Simulation summary

TmScBC2 in #107 by DFT-r2SCAN => heat of formation -0.66 eV atom⁻¹
NaZr2Cd2C in #164 by DFT-r2SCAN => heat of formation -0.42 eV atom⁻¹
ErIr2Si2 in #139 by DFT-r2SCAN => density 12.50 g cm⁻³, energy relative to the most stable decomposition products -86 meV per atom, density of states at the Fermi energy 0.35 per eV per atom
TiV2C in #129 by r²SCAN+rVV10 => density 5.60 g cm⁻³, cohesion energy 6.11 eV atom⁻¹, density of states at the Fermi energy 0.91 per eV per atom
Cs2LiRhI6 in #164 by r²SCAN+rVV10 => calculated energy band gap 1.34 eV
TiMoN2 in R-3m by r²SCAN+rVV10 => mean atomic volume 9.7 Å³ per atom
YZrOs4 in #164 by DFT-PBE => heat of formation -0.34 eV atom⁻¹
As-doped ZnTe (10^18 cm⁻³) grown at 600 °C with an anion share of 0.2 by VASP (PBEsol) (remark: an upper limit) => log₁₀ of the charge carried by compensating defects in e per cm³ 12
Ba2FeO4 in #139 by r²SCAN+U (remark: the magnetic order is undecided) => maximum magnetic moment on an individual atom 3.49 μ_B, μ0M 0.44 T, spin polarization ratio at the Fermi energy (absolute value) 100 %, energy of the lowest non-ferromagnetic order relative to the ferromagnetic state 1 meV per magnetic atom
La2C2Cl in #12 by r²SCAN+rVV10 => mean atomic volume 20.3 Å³ per atom
P-doped ZnTe (10^17.75 cm⁻³) grown at 1000 °C with an anion share of 0.5 by HSE (33% exact exchange) defect energies in mass action (remark: in holes, at the solubility limit) => log₁₀ of the upper limit on doping in cm⁻³ 19.28
Si: silicon with 1 Cu, 1 Si and 2 H added, in charge state +1, structure 6ae9c5 by DFT-r2SCAN => relative energy (starting structure = 0) -0.98 eV